{"formula": "ZnRh3CaSr", "sg": "R3m, #160", "xc": "rev-vdW-DF2", "remark": "doubtful: it includes the strain energy of another functional's geometry", "mixing energy relative to Sr2Rh3Zn and Ca2Rh3Zn in the R-3m structure [meV/atom]": 8.740}